Calculated properties

With DFT (LDA), we obtain for In2ScAlN4 (space group P3m1) an electron effective mass of 0.18 m0. Calculations on tetragonal perovskite rubidium tantalate with DFT (LDA) yield an electron effective mass of 0.39 m0. With DFT-r2SCAN, we obtain for AlB5N6 (space group P-62m) (+3% axial strain in the [1-100] direction) (remark: doubtful) an electron effective mass of 0.72 m0. Calculations on Si2GeO6 (space group C222) with DFT-r2SCAN yield an electron effective mass of 0.54 m0.